Simulation summary

Task: estimate the DFT (PBEsol) result for S substituting for Se (3-fold site) in Co4InSe8 [I-4m2] (1 in 16).
Answer: density of states within about 0.4 eV of the Fermi energy 0.625 states/eV per atom

Task: estimate the r2SCAN meta-GGA result for a niobium-on-molybdenum substitution in V3Mo [Fm-3m] (1 of 8 replaced).
Answer: density of states within about 0.4 eV of the Fermi energy 1.390 states/eV per atom

Task: estimate the r2SCAN meta-GGA result for an aluminum-on-germanium substitution (9-fold site) in Pd3Ni4Ge4 [Imm2] (1 of 12 replaced).
Answer: density of states within about 0.4 eV of the Fermi energy 0.423 states/eV per atom

Q: What does r²SCAN-L give for A15 Nb3Si?
A: The density of states within about 0.4 eV of the Fermi energy is 1.086 states/eV per atom.

Task: estimate the r2SCAN meta-GGA result for a neutral Ti-on-Al antisite in TiAlN2 [I-42d] (32-atom cell).
Answer: density of states within about 0.4 eV of the Fermi energy 0.415 states/eV per atom

Q: What does HSE06 hybrid DFT give for a platinum-on-ruthenium substitution in TaRuCu [I4mm] (1 of 9 replaced)?
A: The density of states within about 0.4 eV of the Fermi energy is 0.346 states/eV per atom.

Task: estimate the DFT (PBEsol) result for a nitrogen-on-carbon substitution (site 3 of 4) in TaSi3C4 [P3m1] (1 of 16 replaced) (remark: doubtful: the average over energy may be far from the value at the Fermi level itself, and can even change the other way).
Answer: density of states within about 0.4 eV of the Fermi energy 0.332 states/eV per atom

Q: What does WC give for Sc substituting for Nb (site 4 of 5) in TaNbC [P3m1] (20% Sc)?
A: The density of states within about 0.4 eV of the Fermi energy is 0.498 states/eV per atom.